Simulation summary

compound, symmetry, system, method, remark, result
TiN, "Fm-3m, No. 225", "kink in the step along [010] on the (100) surface, unreconstructed, from the vicinal (13 -1 3) surface with kinks 6.3 Å apart and terraces 9.1 Å wide, the sort of kink that has 0.5 more N atoms than the crystal and its terraces would have", GGA-PBEsol, not checked against measurements, "kink energy, chemical potentials midway between the pure-element limits 385 meV"
Al, "Fm-3m, No. 225", "kink in the step along [011] on the (100) surface, unreconstructed, from the vicinal (29 -5 3) surface with kinks 11.4 Å apart and terraces 10.3 Å wide", GGA-PBEsol, the same calculation in r2SCAN+rVV10 missed its lab check; not converged with the slab's thickness or the k-mesh, "kink creation energy 140 meV; average distance between independent, thermally generated kinks as estimated at 25 °C 33 nm; average distance between independent, thermally generated kinks as estimated at 200 °C 4.7 nm; average distance between independent, thermally generated kinks as estimated at 400 °C 1.9 nm"